{"compound": "a-InZnO (In:Zn = 2:1)", "system": "O atom (neighbours Zn at 2.05 Å (which has 5 O), In at 2.07 Å (5 O), In at 2.20 Å (5 O), In at 2.38 Å (6 O); 3.78 Å from the defect) at an O vacancy (charge 0; the missing O was bonded to 3 In and 1 Zn; nearest metals Zn at 1.8 Å, In at 1.8 Å, In at 2.5 Å, In at 2.7 Å and Zn at 3.8 Å), 1 eV broadening, energies calibrated against the measured ZnO peak", "method": "r2SCAN with half a core hole", "remark": "not checked against measurements; a learned potential made the glass", "O K-edge σ_abs at peak 1 of 3 [Mb]": 0.98, "σ_abs at O K-edge peak 2 of 3 [Mb]": 0.94, "O K-edge XAS peak height (absolute cross section, 3rd of 3 peaks) [Mb]": 0.78}
{"compound": "BH3(a) → BH2(a) + H(a) on the Rh(100) facet", "method": "optB88-vdW//rev-vdW-DF2", "remark": "not checked against measurements", "reaction energy for separately adsorbed reactants and products [eV]": -0.40}
{"compound": "thermal Mo ALD on Mo(321) from cyclopentadienylmolybdenum dicarbonyl nitrosyl followed by H2O", "system": "doses: 10 Pa for 2 s then 100 Pa for 10 s, with 5 s purges", "method": "a mean-field microkinetic model on optB88-vdW//rev-vdW-DF2 (worse than guessing on published processes)", "remark": "this model missed its lab check; every site acts as a step edge in the model; the model has no sink for the precursor's carbon, so any that stays limits growth; saturation is unsure, as dense layers rebuild the surface; no growth of Mo, with solid C favoured; that may be false, as this functional puts deposition too far uphill", "net growth per cycle of molybdenum at a deposition temperature of 100 °C [atoms/nm²]": 0.0053}
{"compound": "zinc-blende GaAs", "space_group": "F-43m", "system": "Ir on Ga's site, charge +1, spin 1/2, about C3v symmetry, nucleus: Ga with 4 As at 2.45 to 2.46 Å, 8.07 Å from the atom with the most spin, mean of 3 alike", "method": "HSE06", "remark": "sensitive to the k-mesh; rough, as it's sensitive to the k-mesh; the isotropic part lacks core polarization", "⁶⁹Ga A-tensor eigenvalue of least magnitude [MHz]": 22.6, "middle principal value of A(⁶⁹Ga) by magnitude [MHz]": 22.9, "gallium-69 hyperfine parameter along the principal axis of strongest coupling [MHz]": 25.8}
{"compound": "amorphous Ga-Zn oxide (Ga:Zn = 1:2)", "system": "Zn atom (bonded to 4 O; 2.36 Å from the defect) at interstitial H (charge +1; as a hydroxyl; nearest metals Zn at 2.4 Å, Zn at 2.4 Å, Zn at 2.4 Å, Ga at 2.6 Å and Zn at 2.8 Å)", "method": "r²SCAN", "remark": "not checked against measurements; a learned potential made the glass; includes a lasting rearrangement of the glass; without the cell's charged background, about 0.2 eV higher per unit of positive charge; with the core hole its sign may differ", "ΔE_B(Zn 1s, initial state) with respect to the pristine-film Zn average [eV]": -0.20, "initial-state Zn 1s core-level binding energy shift relative to the same atom in the defect-free structure [eV]": 0.01}
{"compound": "aqueous Sc-N scission with the HF/H3O⁺ pair as the etchant (ScCl2(H2O)-NHSc(OH)2(H2O) cluster for ScN)", "system": "microsolvated by 3 additional H2O, c(preassociated etchant) = 1 mol/L, entering ligand first adds to the metal center", "method": "ωB97M-V/C-PCM//B3LYP-D4", "remark": "this method missed its lab check; includes the metal's uptake of water; the metal may hold too few waters; forms with a further bridge, which can be much lower, were left out", "G_rel of the reactant complex (RC) at 25 °C, with the infinitely separated reactants set to zero [kJ mol⁻¹]": -199.0, "G(TS1) − G(separated reactants) for Sc–F formation at 25 °C [kJ mol⁻¹]": -176.2, "G_rel of the intermediate after coordination of a new non-water ligand to the metal and before bond cleavage (25 °C, reference: separated reactants) [kJ mol⁻¹]": -240.7, "relative Gibbs energy of the post-reaction complex (25 °C, separated reactants as zero) [kJ mol⁻¹]": -318.2}
{"compound": "otherwise clean Si(001)-2×1", "system": "reaction F* + H* → HF(g) (recombinative desorption) at neighbouring atoms of two dimers in one row (Si-F and Ge-H), 2.36 nm² cell", "method": "transition-state theory on rev-vdW-DF2//r2SCAN+rVV10", "remark": "r2SCAN+rVV10 missed its lab check on barriers; the reference surface relaxed to a lower form", "log10 of the first-order rate constant for barrier crossing in 1/s at 400 °C": -1.8, "log10 of the first-order rate constant for barrier crossing in 1/s at 600 °C": 1.7, "log10 of the first-order rate constant for barrier crossing in 1/s at 800 °C": 3.8, "log10 of the first-order rate constant for barrier crossing in 1/s at 1000 °C": 5.3}
{"compound": "one F atom on free-standing monolayer 1H-WSe2 with one Se vacancy in the upper face", "method": "r2SCAN+rVV10", "remark": "barely checked against measurements", "adsorption energy E_ads at the most favourable site (referenced to the free atom, positive means bound) [eV]": 4.25, "adsorption energy referenced to ½ F2, at the deepest site [eV]": -3.41, "energy of the deepest site relative to adsorption on the pristine sheet [eV]": -2.73}